First-principles data

We ran scalar-relativistic MP2 on a pair of neutral Fe and Pd atoms in vacuum (lowest electronic state found, relative to the separated-atom limit) (remark: not checked against measurements; far from CCSD(T), as second order isn't enough) and found that its interaction energy (1.4 Å apart) is 15.75 eV.
When a pair of neutral Ti and Ir atoms in vacuum (lowest electronic state found, relative to the separated-atom limit) is calculated with scalar-relativistic r²SCAN (remark: not checked against measurements), the interaction energy (0.3 Å apart) is 9491.5 eV, the interaction energy (0.35 Å apart) is 6347.1 eV, the interaction energy (0.4 Å apart) is 4340.7 eV, the interaction energy (0.45 Å apart) is 3041.8 eV, the interaction energy (0.5 Å apart) is 2189.5 eV and the interaction energy (0.6 Å apart) is 1204.9 eV.
When an isolated pair of neutral Na and Ge atoms (lowest electronic state found, relative to the separate atoms) is calculated with scalar-relativistic CCSD(T) (remark: not checked against measurements), the interaction energy (0.45 Å apart) is 959.7 eV, the interaction energy (0.5 Å apart) is 707.5 eV, the interaction energy (0.6 Å apart) is 414.7 eV, the interaction energy (0.7 Å apart) is 252.6 eV, the interaction energy (0.8 Å apart) is 150.8 eV and the interaction energy (0.9 Å apart) is 90.97 eV.
We ran scalar-relativistic Hartree-Fock on a pair of neutral Fe and Tc atoms in vacuum (lowest electronic state found, relative to the separated-atom limit) (remark: not checked against measurements) and found that its interaction energy (1.2 Å apart) is 42.49 eV, its interaction energy (1.3 Å apart) is 28.42 eV, its interaction energy (1.4 Å apart) is 20.38 eV, its interaction energy (1.5 Å apart) is 15.14 eV, its interaction energy (1.6 Å apart) is 11.41 eV and its interaction energy (1.8 Å apart) is 6.388 eV.
We ran scalar-relativistic PBE0 on an isolated pair of neutral C and Cs atoms (lowest electronic state found, relative to the separate atoms) (remark: not checked against measurements) and found that its interaction energy (1.6 Å apart) is 3.789 eV, its interaction energy (1.8 Å apart) is 0.899 eV, its interaction energy (2 Å apart) is -0.474 eV and its interaction energy (2.2 Å apart) is -1.613 eV.
When a pair of neutral Si and Ir atoms in vacuum (lowest electronic state found, relative to the separated-atom limit) is calculated with scalar-relativistic ωB97M-V (remark: not checked against measurements), the interaction energy (0.25 Å apart) is 10037.4 eV, the interaction energy (0.3 Å apart) is 6411.6 eV, the interaction energy (0.35 Å apart) is 4304.5 eV, the interaction energy (0.4 Å apart) is 2995.8 eV, the interaction energy (0.45 Å apart) is 2127.6 eV and the interaction energy (0.5 Å apart) is 1535.3 eV.
We ran scalar-relativistic Hartree-Fock on a pair of neutral Zn and Ta atoms in vacuum (lowest electronic state found, relative to the separated-atom limit) (remark: not checked against measurements; lacks spin-orbit coupling, which matters here) and found that its interaction energy (1.6 Å apart) is 14.20 eV, its interaction energy (1.8 Å apart) is 7.084 eV, its interaction energy (2 Å apart) is 3.313 eV, its interaction energy (2.2 Å apart) is 1.470 eV, its interaction energy (2.4 Å apart) is 0.619 eV and its interaction energy (2.6 Å apart) is 0.263 eV.
We ran scalar-relativistic PBE0 on a pair of neutral N and In atoms in vacuum (lowest electronic state found, relative to the separated-atom limit) (remark: not checked against measurements) and found that its interaction energy (0.45 Å apart) is 964.8 eV, its interaction energy (0.5 Å apart) is 714.3 eV, its interaction energy (0.6 Å apart) is 395.8 eV, its interaction energy (0.7 Å apart) is 227.5 eV, its interaction energy (0.8 Å apart) is 136.2 eV and its interaction energy (0.9 Å apart) is 83.83 eV.
When a pair of neutral Na and K atoms in vacuum (lowest electronic state found, relative to the separated-atom limit) is calculated with scalar-relativistic LDA (remark: not checked against measurements), the interaction energy (2.6 Å apart) is -0.337 eV and the interaction energy (2.8 Å apart) is -0.558 eV.
We ran scalar-relativistic LDA on a pair of neutral As and Ir atoms in vacuum (lowest electronic state found, relative to the separated-atom limit) (remark: not checked against measurements) and found that its interaction energy (0.35 Å apart) is 8699.6 eV, its interaction energy (0.4 Å apart) is 5947.6 eV, its interaction energy (0.45 Å apart) is 4194.3 eV, its interaction energy (0.5 Å apart) is 3001.8 eV, its interaction energy (0.6 Å apart) is 1565.8 eV and its interaction energy (0.7 Å apart) is 868.7 eV.
We ran scalar-relativistic ωB97M-V on a pair of neutral S and Zn atoms in vacuum (lowest electronic state found, relative to the separated-atom limit) (remark: not checked against measurements) and found that its interaction energy (0.2 Å apart) is 9092.2 eV, its interaction energy (0.25 Å apart) is 5678.0 eV, its interaction energy (0.3 Å apart) is 3682.4 eV, its interaction energy (0.35 Å apart) is 2470.7 eV, its interaction energy (0.4 Å apart) is 1724.8 eV and its interaction energy (0.45 Å apart) is 1250.8 eV.
We ran scalar-relativistic MP2 on a pair of neutral B and Zr atoms in vacuum (lowest electronic state found, relative to the separated-atom limit) (remark: not checked against measurements) and found that its interaction energy (0.125 Å apart) is 9354.6 eV, its interaction energy (0.15 Å apart) is 6751.9 eV, its interaction energy (0.2 Å apart) is 3929.3 eV, its interaction energy (0.25 Å apart) is 2550.8 eV, its interaction energy (0.3 Å apart) is 1737.9 eV and its interaction energy (0.35 Å apart) is 1201.3 eV.
We ran scalar-relativistic MP2 on a pair of neutral Li and Ru atoms in vacuum (lowest electronic state found, relative to the separated-atom limit) (remark: not checked against measurements) and found that its interaction energy (0.1 Å apart) is 8969.9 eV, its interaction energy (0.125 Å apart) is 6180.6 eV, its interaction energy (0.15 Å apart) is 4471.0 eV, its interaction energy (0.2 Å apart) is 2617.3 eV, its interaction energy (0.25 Å apart) is 1699.9 eV and its interaction energy (0.3 Å apart) is 1158.1 eV.
When an isolated pair of neutral Se and Sn atoms (lowest electronic state found, relative to the separate atoms) is calculated with scalar-relativistic MP2 (remark: not checked against measurements), the interaction energy (1.2 Å apart) is 77.30 eV, the interaction energy (1.3 Å apart) is 49.65 eV, the interaction energy (1.4 Å apart) is 31.39 eV, the interaction energy (1.5 Å apart) is 19.03 eV, the interaction energy (1.6 Å apart) is 10.58 eV and the interaction energy (1.8 Å apart) is 0.971 eV.
We ran scalar-relativistic LDA on a pair of neutral Re atoms in vacuum (lowest electronic state found, relative to the separated-atom limit) (remark: not checked against measurements) and found that its interaction energy (0.45 Å apart) is 7400.7 eV, its interaction energy (0.5 Å apart) is 5200.8 eV, its interaction energy (0.6 Å apart) is 2619.5 eV, its interaction energy (0.7 Å apart) is 1416.7 eV, its interaction energy (0.8 Å apart) is 800.0 eV and its interaction energy (0.9 Å apart) is 462.7 eV.
When a pair of neutral Ca and Sc atoms in vacuum (lowest electronic state found, relative to the separated-atom limit) is calculated with scalar-relativistic Hartree-Fock (remark: not checked against measurements), the interaction energy (0.2 Å apart) is 8130.7 eV, the interaction energy (0.25 Å apart) is 5195.8 eV, the interaction energy (0.3 Å apart) is 3420.3 eV, the interaction energy (0.35 Å apart) is 2346.5 eV, the interaction energy (0.4 Å apart) is 1662.0 eV and the interaction energy (0.45 Å apart) is 1208.3 eV.